In$_2$O$_3$ in the amorphous state, O atom (of a hydroxyl; neighbours In at 2.18 Å (which has 6 O), In at 2.23 Å (5 O), In at 2.36 Å (6 O); H at 0.984 Å; 0.98 Å from the defect) at interstitial H (charge +1; as a hydroxyl; nearest metals In at 2.5 Å, In at 2.6 Å, In at 2.9 Å, In at 3.1 Å and In at 3.3 Å)
functional: LAK with a full core hole on r2SCAN geometries
remark: such values missed their lab check; a learned potential made the glass; the structure isn't a minimum in HSE06
ΔE$_{onset}$ (O K-edge XAS, relative to the same atom without the defect): 2.11 eV
O K-edge NEXAFS centroid shift referenced to the same atom without the defect: 0.74 eV

amorphous In-Ga oxide (In:Ga = 3:1), O atom (neighbours Ga at 1.84 Å (which has 4 O), In at 2.10 Å (6 O), In at 2.17 Å (6 O); 2.51 Å from the defect) at an O vacancy (charge 0; the missing O was bonded to 1 In and 2 Ga; nearest metals Ga at 1.5 Å, In at 1.9 Å, Ga at 2.4 Å, Ga at 2.7 Å and Ga at 3.5 Å)
functional: r2SCAN with half a core hole
remark: such values missed their lab check; a learned potential made the glass
ΔE$_{onset}$ (O K-edge XAS, relative to the same atom without the defect): -0.38 eV
O K-edge NEXAFS centroid shift referenced to the same atom without the defect: -0.43 eV

amorphous indium gallium zinc oxide with an atomic ratio of In:Ga:Zn = 1:1:2, O atom (neighbours Zn at 1.94 Å (which has 4 O), In at 2.13 Å (5 O), In at 2.27 Å (4 O), In at 2.38 Å (5 O); 3.78 Å from the defect) at an O vacancy (charge 0; the missing O was bonded to 2 In and 1 Ga; nearest metals In at 2.0 Å, In at 2.4 Å, Ga at 2.6 Å, Zn at 3.1 Å and In at 3.8 Å)
functional: LAK with a full core hole on r2SCAN geometries
remark: such values missed their lab check; a learned potential made the glass
ΔE$_{onset}$ (O K-edge XAS, relative to the same atom without the defect): 0.01 eV
O K-edge NEXAFS centroid shift referenced to the same atom without the defect: -0.03 eV

InGaZnO$_4$ in the amorphous state, O atom (neighbours Ga at 1.88 Å (which has 4 O), Zn at 2.02 Å (3 O), Zn at 2.06 Å (5 O), In at 2.34 Å (3 O); 2.62 Å from the defect) at an O vacancy (charge 0; the missing O was bonded to 1 In, 1 Ga and 1 Zn; nearest metals In at 1.6 Å, Ga at 1.6 Å, Zn at 2.7 Å, Zn at 3.1 Å and Ga at 3.4 Å)
functional: LAK with a full core hole on r2SCAN geometries
remark: such values missed their lab check; a learned potential made the glass
ΔE$_{onset}$ (O K-edge XAS, relative to the same atom without the defect): 0.32 eV
O K-edge NEXAFS centroid shift referenced to the same atom without the defect: -0.22 eV

amorphous In-Zn oxide (In:Zn = 1:1), O atom (neighbours In at 2.09 Å (which has 5 O), In at 2.19 Å (6 O), In at 2.28 Å (6 O), In at 2.34 Å (5 O); 2.37 Å from the defect) at an O vacancy (charge +2; the missing O was bonded to 3 In and 1 Zn; nearest metals Zn at 2.1 Å, In at 2.2 Å, In at 2.5 Å, In at 2.7 Å and Zn at 3.4 Å)
functional: LAK with a full core hole on r2SCAN geometries
remark: such values missed their lab check; a learned potential made the glass
ΔE$_{onset}$ (O K-edge XAS, relative to the same atom without the defect): -0.28 eV
O K-edge NEXAFS centroid shift referenced to the same atom without the defect: -0.01 eV

amorphous In-Ga-Zn oxide (In:Ga:Zn = 2:1:2), O atom (neighbours Zn at 1.88 Å (which has 3 O), Zn at 1.94 Å (4 O), In at 2.03 Å (6 O); 3.02 Å from the defect) at an O vacancy (charge 0; the missing O was bonded to 1 In and 3 Zn; nearest metals Zn at 1.5 Å, Zn at 1.6 Å, In at 2.0 Å, Zn at 3.1 Å and Ga at 3.6 Å)
functional: r2SCAN with half a core hole
remark: such values missed their lab check; a learned potential made the glass
ΔE$_{onset}$ (O K-edge XAS, relative to the same atom without the defect): -0.39 eV
O K-edge NEXAFS centroid shift referenced to the same atom without the defect: 0.02 eV

amorphous indium gallium zinc oxide with an atomic ratio of In:Ga:Zn = 5:1:3, O atom (neighbours Zn at 2.00 Å (which has 4 O), In at 2.17 Å (6 O), In at 2.17 Å (5 O), In at 2.20 Å (5 O); 2.75 Å from the defect) at an O vacancy (charge +2; the missing O was bonded to 3 In and 1 Zn; nearest metals In at 2.3 Å, In at 2.3 Å, Zn at 2.6 Å, In at 2.6 Å and In at 3.7 Å)
functional: r2SCAN with a full core hole
remark: such values missed their lab check; a learned potential made the glass
ΔE$_{onset}$ (O K-edge XAS, relative to the same atom without the defect): -0.49 eV
O K-edge NEXAFS centroid shift referenced to the same atom without the defect: -0.01 eV

amorphous indium gallium zinc oxide with an atomic ratio of In:Ga:Zn = 1:1:4, O atom (of those within 4 Å) whose 1s level changes most at an O vacancy (charge 0)
functional: LAK with a full core hole on r2SCAN geometries
remark: such values missed their lab check; a learned potential made the glass; some sites may ionize in a larger cell; some sites include a lasting rearrangement of the glass
O K-edge XAS onset shift vs. the same atom without the defect (mean of 16 sites): -0.27 eV
O K-edge XANES onset shift vs. the same atom without the defect (min of 16 sites): -0.71 eV
highest value over 16 sites of the oxygen K-edge X-ray absorption onset shift, referenced to the same atom without the defect: 0.29 eV
1σ width of the distribution of O K-edge absorption onset shifts over 16 sites: 0.28 eV
O K-edge onset shift relative to the same atom without the defect, averaged over the 4 sites bonded to 1 Ga and 3 Zn: -0.13 eV
shift of the onset of the O K-edge absorption (relative to the same atom without the defect, mean over the 4 sites where it's bonded to 4 Zn): -0.34 eV

amorphous In-Ga oxide (In:Ga = 1:1), O atom (neighbours In at 2.14 Å (which has 5 O), In at 2.19 Å (6 O), In at 2.23 Å (6 O), In at 2.26 Å (6 O); 2.36 Å from the defect) at an O vacancy (charge +2; the missing O was bonded to 2 In and 1 Ga; nearest metals In at 2.1 Å, Ga at 2.5 Å, In at 2.6 Å, In at 3.2 Å and In at 3.3 Å)
functional: r2SCAN with a full core hole
remark: such values missed their lab check; a learned potential made the glass; includes a lasting rearrangement of the glass
ΔE$_{onset}$ (O K-edge XAS, relative to the same atom without the defect): 0.14 eV
O K-edge NEXAFS centroid shift referenced to the same atom without the defect: -0.16 eV

amorphous In-Zn oxide (In:Zn = 1:3), O atom (neighbours Zn at 1.95 Å (which has 4 O), Zn at 2.13 Å (4 O), In at 2.18 Å (5 O), In at 2.30 Å (6 O); 2.21 Å from the defect) at an O vacancy (charge +2; the missing O was bonded to 1 In and 4 Zn; nearest metals Zn at 2.0 Å, Zn at 2.0 Å, In at 2.3 Å, Zn at 2.8 Å and Zn at 2.9 Å)
functional: r2SCAN with half a core hole
remark: such values missed their lab check; a learned potential made the glass
ΔE$_{onset}$ (O K-edge XAS, relative to the same atom without the defect): 0.12 eV
O K-edge NEXAFS centroid shift referenced to the same atom without the defect: 0.02 eV

amorphous indium gallium zinc oxide with an atomic ratio of In:Ga:Zn = 10:1:1, O atom (neighbours Zn at 2.02 Å (which has 5 O), In at 2.12 Å (5 O), In at 2.19 Å (6 O), In at 2.23 Å (6 O); 2.54 Å from the defect) at an O vacancy (charge 0; the missing O was bonded to 4 In; nearest metals In at 1.7 Å, In at 2.3 Å, In at 2.6 Å, In at 2.7 Å and Ga at 3.4 Å)
functional: LAK with a full core hole on r2SCAN geometries
remark: such values missed their lab check; a learned potential made the glass; it may ionize in a larger cell
ΔE$_{onset}$ (O K-edge XAS, relative to the same atom without the defect): -0.43 eV
O K-edge NEXAFS centroid shift referenced to the same atom without the defect: -0.24 eV

amorphous indium gallium zinc oxide with an atomic ratio of In:Ga:Zn = 3:1:2, O atom (of a hydroxyl; neighbours In at 2.13 Å (which has 5 O), In at 2.16 Å (6 O); H at 0.973 Å; 0.97 Å from the defect) at interstitial H (charge +1; as a hydroxyl; nearest metals In at 2.6 Å, In at 2.7 Å, Ga at 2.9 Å, In at 3.0 Å and Ga at 3.1 Å)
functional: LAK with a full core hole on r2SCAN geometries
remark: such values missed their lab check; a learned potential made the glass
ΔE$_{onset}$ (O K-edge XAS, relative to the same atom without the defect): 2.04 eV
O K-edge NEXAFS centroid shift referenced to the same atom without the defect: 0.76 eV

Ga$_2$O$_3$ in the amorphous state, O atom (neighbours Ga at 1.84 Å (which has 4 O), Ga at 1.90 Å (5 O), Ga at 1.91 Å (3 O); 3.06 Å from the defect) at an O vacancy (charge 0; the missing O was bonded to 3 Ga; nearest metals Ga at 1.5 Å, Ga at 1.7 Å, Ga at 2.2 Å, Ga at 3.3 Å and Ga at 3.5 Å)
functional: r2SCAN with a full core hole
remark: such values missed their lab check; a learned potential made the glass
ΔE$_{onset}$ (O K-edge XAS, relative to the same atom without the defect): -0.52 eV
O K-edge NEXAFS centroid shift referenced to the same atom without the defect: 0.10 eV

amorphous In-Ga-Zn oxide (In:Ga:Zn = 2:1:1), O atom (of a hydroxyl; neighbours In at 2.20 Å (which has 5 O), In at 2.27 Å (6 O), In at 2.42 Å (6 O); H at 0.970 Å; 0.97 Å from the defect) at interstitial H (charge +1; as a hydroxyl; nearest metals In at 2.6 Å, In at 2.7 Å, In at 2.7 Å, Zn at 2.8 Å and Ga at 3.2 Å)
functional: LAK with a full core hole on r2SCAN geometries
remark: such values missed their lab check; a learned potential made the glass
ΔE$_{onset}$ (O K-edge XAS, relative to the same atom without the defect): 2.13 eV
O K-edge NEXAFS centroid shift referenced to the same atom without the defect: 0.83 eV

amorphous indium gallium zinc oxide with an atomic ratio of In:Ga:Zn = 1:2:1, O atom (of a hydroxyl; neighbours Ga at 2.07 Å (which has 5 O), In at 2.23 Å (6 O), In at 2.25 Å (5 O); H at 0.978 Å; 0.98 Å from the defect) at interstitial H (charge +1; as a hydroxyl; nearest metals Ga at 2.5 Å, In at 2.7 Å, Zn at 2.7 Å, In at 2.9 Å and Ga at 2.9 Å)
functional: r2SCAN with half a core hole
remark: such values missed their lab check; a learned potential made the glass
ΔE$_{onset}$ (O K-edge XAS, relative to the same atom without the defect): 2.07 eV
O K-edge NEXAFS centroid shift referenced to the same atom without the defect: 1.33 eV